Formula, System, Functional, Remark, "Slab ε_LUMO referenced to the vacuum level (after the step, any evolved gas removed) [eV]"
a-SiO2 at a surface coverage of 4.1 OH/nm², "reaction O-H* + O-Y(MeCp)2* → (O)2Y(MeCp)* + MeCpH (later ligand exchange; following O-H* + Y(MeCp)3 → O-Y(MeCp)2* + MeCpH; the grafted Y is bonded to one O and one OH of the surface), calculated in a cell of 1.45 square nanometers", HSE06-D3(BJ)//r2SCAN+rVV10, one patch of a glass that a learned potential made, -2.26